DFT results

Calculations on zinc blende BSb with PBE (remark: without LO-TO splitting) yield a top zone-centre optical mode of 586 cm^-1.

Calculations on B2AsSb (P-4m2, no. 115) (-1% biaxial strain parallel to (001)) with WC (remark: without LO-TO splitting) yield a top zone-centre optical mode of 686 cm^-1.

With PBE+D3(BJ), we obtain for HfZr2S5Se (P3m1, no. 156) an elastic constant C13 of 8.98 GPa, an elastic constant C33 of 45.41 GPa, an elastic constant C44 of 12.75 GPa and a ν_H of 0.213.

Calculations on InAlPAs (Pmm2, no. 25) (uniaxial [100] strain of +2%) with PBEsol yield a lattice parameter along the a axis of 4.148 Å, a unit cell dimension b of 4.092 Å, a lattice parameter c of 5.709 Å, a crystal density of 4.244 g/cc, a mean nearest-neighbour (NN) spacing of 2.460 Å and a minimum first-shell distance around As of 2.461 Å.

With PBEsol, we obtain for a 2D slab of SnSe a lowest optical-branch frequency at the BZ center (negative for an imaginary mode) of 31.89 cm^-1.

Calculations on Rb4MnCo3F12 (Cmmm, no. 65) with PBE+U yield a formation enthalpy of -2.72 eV per atom.

With r2SCAN, we obtain for NiAl2 (Fm-3m, no. 225) a lowest optical-branch frequency at the BZ center (negative for an imaginary mode) of 279.9 cm^-1.

Calculations on MnFe2Ni9 (P-3m1, no. 164) (-1.5% biaxial strain parallel to (0001)) with PBE yield a magnetization M of 1.18 μB per atom.

With PBE, we obtain for infinite-layer CaCoO2 (P4/mmm, no. 123) (uniaxial ε_[100] = +2%, ε_⊥ = 0) a mean nearest-neighbour (NN) spacing of 2.060 Å, a minimum first-shell distance around O of 1.901 Å and a longest O bond length in the first coordination shell of 1.940 Å.

With r2SCAN, we obtain for Zr3VC4 (Pm-3m) (-1% biaxial strain in the (110) plane) a mean density of states in a window of roughly ±0.2 eV centred on E_F of 0.317 states/eV per atom, an E(ε) − E(0) of 4.173 meV/atom and a mean in-plane normal stress in the tension-positive convention of -5.497 GPa.

With PBE+D4, we obtain for BaMgSe2 (R-3m, no. 166) (at 4 gigapascals) a volume of 25.5 Å³/atom.

Calculations on Mg2SnGeO6 (R3) with PBE yield a volume of 10.9 Å³/atom.

Calculations on PdCuTi4 (P4/mmm, no. 123) with PBE yield a magnetization M of 0.28 μB per atom.

Calculations on InGaO3 (R-3, no. 148) with HSE06@PBE yield a calculated E_g^dir of 3.212 eV. Experimentally, InGaO3 (β-Ga2O3 type, C2/m) has a band gap of 3.3 eV (approximate).

With LDA, we obtain for Cs2LiSbI6 (Fm-3m, no. 225) (remark: doubtful) an orientationally averaged effective hole mass (harmonic average) of 0.776 mₑ.

Calculations on C14 Laves phase NbFe2 (-4.5% biaxial strain in (0001), no Poisson relaxation) with PBE (remark: doubtful) yield a calculated E_g of 0.00 eV.